Computed values

Calculations on Mg2 Mn2 O9 Ta2 (P-3c1, #165) with HSE06 hybrid DFT yield a net magnetization of 0.00 μB per atom. With r2SCAN meta-GGA, we obtain for LaBiO2Se (P4/mmm) a net magnetization of 0.00 μB per atom. Calculations on Au7 Bi6 Co1 Sb10 (R-3, #148) with r2SCAN meta-GGA yield a net magnetization of 0.00 μB per atom. Calculations on Al1 Pt1 Sc1 (Pnma, #62) with r2SCAN meta-GGA yield a net magnetization of 0.00 μB per atom. With r2SCAN meta-GGA, we obtain for N5 Nb1 Ti4 (R-3m, #166) a net magnetization of 0.00 μB per atom. Calculations on La1 Os1 Re1 Si2 (I-4m2, #119) with r2SCAN meta-GGA yield a net magnetization of 0.00 μB per atom. Calculations on HfW8 (I4/mmm) with r2SCAN meta-GGA yield a net magnetization of 0.00 μB per atom. Calculations on H2 La1 Ni1 Sn1 (P6$_3$/mmc, #194) with r2SCAN meta-GGA yield a net magnetization of 0.00 μB per atom.